| compound | system | method | work function [eV] |
|---|---|---|---|
| anticotunnite magnesium silicide | (0 0 1)-oriented surface, 12.0 Å slab | HISS | 3.6 |